* ordered Cd₀.₅Zn₀.₅O [Pmn2₁]: r²SCAN (remark: signs depend on the cell's orientation) e15 0.98 C m⁻², e24 -0.89 C m⁻², e31 0.88 C m⁻², e32 -0.92 C m⁻², e33 0.22 C m⁻²